When InSb in Cmcm (ε_biax = +1.2% in the (010) plane) is calculated with r2SCAN (remark: doubtful: the k-mesh, or the interpolation on it, may be too coarse), the shortest Sb–neighbor distance in the first coordination shell is 2.854 Å.

We ran HSE06 on Al8P5Sb3 in Pm and found that its shortest Sb–neighbor distance in the first coordination shell is 2.584 Å and its maximum first-shell bond length around antimony is 2.667 Å.

We ran r2SCAN on InAu2Sb in Pm and found that its shortest Sb–neighbor distance in the first coordination shell is 2.808 Å and its maximum first-shell bond length around antimony is 2.905 Å.

We ran r2SCAN+D3(BJ) on S5Sb4 in P2_1 and found that its shortest Sb–neighbor distance in the first coordination shell is 2.434 Å and its maximum first-shell bond length around antimony is 2.511 Å.